Computed values

formula & case & theory & remark & result \\
\hline
a-SiO2 surface with OH coverage of 4.1 nm⁻² & etch step (*O)2Si(OH)2 + H3PO4(g) → (*O)Si(OH)2(OPO(OH)2) + *OH (H3PO4 breaking the Si-O back bond; once the site has reacted with 1 H2O), Si site with initial Si-O bond lengths of 1.61, 1.63, 1.63 and 1.63 Å, cleavage of the 1.63 Å bond, 1.45 nm² surface cell & HSE06-D3(BJ)//r2SCAN+rVV10 with a ωB97M-V cluster correction & not checked against measurements; one patch of a glass that a learned potential made; one site of one small amorphous model; the surface is metastable, as it has a lower form & binding energy of the reactant to the surface (negative if bound) -1.44 eV; reaction energy ΔE_r (product relative to isolated reactants) -0.93 eV \\
β-Si3N4(0001) functionalized with 6.0 NH2 and 6.0 NH per square nanometer & reaction N-H* + SiH2Cl2 → N-SiHCl2* + H2 (first ligand exchange), 1.50 nm² supercell & HSE06-D3(BJ)//r2SCAN+rVV10 & not checked against measurements & initial-state adsorption energy ΔE_ads (negative if energetically favourable) -0.66 eV \\
Si0.5Ge0.5(100)-(2×1) surface, each dimer atom capped by one H & etch step (*Si)2(*SiH)GeF + HF(g) → (*Si)2GeF2 + *SiH2 (HF breaking the Ge-Si dimer bond), Ge site with initial d(Ge–F) = 1.76 Å and d(Ge–Si) = 2.40, 2.41, 2.45 Å, 1.22 nm² supercell & r2SCAN+rVV10 & not checked against measurements; one random arrangement of the alloy & initial-state adsorption energy E_ads (negative values indicate binding) -0.48 eV; ΔE from the separated reactants to the product -0.77 eV \\
Ge(110), with one H on each top Ge atom & etch step (*Ge)(*GeH)2GeF + HF(g) → (*Ge)(*GeH)GeF2 + *GeH2 (HF breaking the Ge-Ge chain bond), 1.36 nm² cell & RPBE//r2SCAN+rVV10 & not checked against measurements & binding energy of the reactant to the surface (negative if bound) -0.22 eV; reaction energy ΔE_r (product relative to isolated reactants) 0.96 eV \\
stepped silicon (001)-(2×1) surface, nonrebonded SB edge structure, all other surface sites capped by H & reaction C2H2(g) → C2H2* (addition to dangling bonds; one C atom bonds to each site) at two neighbouring atoms of a step's edge (bare Si and bare Si), 4.73 nm² surface cell & rev-vdW-DF2//r2SCAN+rVV10 & not checked against measurements; one of the step's bonds has already formed & binding energy before reaction (negative if bound) -0.89 eV \\